Computed values

Task: estimate the r2SCAN meta-GGA result for the (10-10) facet of Gd1 Os2 [P63/mmc] (13.7 Å thick film).
Answer: surface energy 2.08 J/m2

Q: What does HSE06 hybrid DFT give for the (010) surface of Lu2Si2O7 [P21/c] (10.6 Å film)?
A: The surface energy is 1.08 J/m2.

Task: estimate the PET-MAD-S 1.6 (machine-learned potential) result for the (101) surface of CaPd2Au4 [I4/mmm] (12.7 Å film).
Answer: surface energy 1.12 J/m2

Q: What does r2SCAN meta-GGA give for the (001) facet of Au1 La1 Pd2 [Pmma] (13.7 Å thick film)?
A: The surface energy is 1.04 J/m2.

Q: What does PET-OMat-S (machine-learned potential) give for the (001) facet of Ag2 In1 [Cmcm] (9.6 Å thick film)?
A: The surface energy is 0.51 J/m2.

Task: estimate the MACE-MPA-0 (machine-learned potential) result for the (100) facet of Al1 Cu1 Ni2 [I4/mmm] (7.4 Å thick film).
Answer: surface energy 1.92 J/m2

Task: estimate the DFT (PBEsol) result for the (010) surface of NiV2O6 [Amm2] (5.3 Å film).
Answer: surface energy 0.34 J/m2

Q: What does r2SCAN meta-GGA give for the (001) facet of Ba1 Ge4 Pd4 [I4/m] (7.2 Å thick film)?
A: The surface energy is 0.76 J/m2.

Q: What does DFT (PBEsol) give for the (11-20) surface of SrAuBi [P63mc] (4.8 Å film)?
A: The surface energy is 0.67 J/m2.

Task: estimate the rVV10 result for the (010) facet of Pd1 Pt1 Se2 Te2 [Pc] (13.0 Å thick film) (remark: doubtful: it includes the strain energy of another functional's geometry).
Answer: surface energy 0.39 J/m2

Q: What does DFT (PBEsol) give for the (110) surface of Zn3Al [P4/mmm] (9.8 Å film)?
A: The surface energy is 1.12 J/m2.

Task: estimate the r2SCAN meta-GGA result for the (11-20) facet of B4 Ca1 Sc1 [P6/mmm] (4.8 Å thick film).
Answer: surface energy 2.36 J/m2

Q: What does PET-OMat-S (machine-learned potential) give for the (010) facet of Mg1 Rb2 Se4 Zn2 [C2/m] (8.0 Å thick film)?
A: The surface energy is 0.36 J/m2.

Q: What does PBEsol+D3(BJ) give for the (11-20) facet of ordered Cd0.75Zn0.25S0.75Te0.25 [R3m] (12.4 Å thick film) (remark: doubtful: it includes the strain energy of another functional's geometry)?
A: The surface energy is 0.88 J/m2.

Task: estimate the HSE06 hybrid DFT result for the (11-20) facet of Pb1 Po2 Sn1 [R-3m] (9.2 Å thick film).
Answer: surface energy 0.18 J/m2

Q: What does PET-OMat-S (machine-learned potential) give for the (10-10) facet of Ni2 Si6 Ti1 [P-3m1] (6.4 Å thick film)?
A: The surface energy is 1.41 J/m2.